With DD-PBE0 on HSE06 geometries, we obtain for W on the Hf site adjacent to Sc on the Hf site in monoclinic hafnium oxide (charge 0, spin 1/2, about C1 symmetry, nucleus: O with 1 W at 1.90 Å, 1 Hf at 2.10 Å and 1 Sc at 2.26 Å, 1.9 Å from the atom with the most spin) an isotropic ¹⁷O HFCC of 0.50 MHz, a ¹⁷O dipolar hyperfine coupling T (A∥ = a_iso + 2T) of -6.29 MHz, an eQV_zz/h at the ¹⁷O nucleus of -2.69 MHz and a Voronoi spin population of the atom of 0.036 electrons.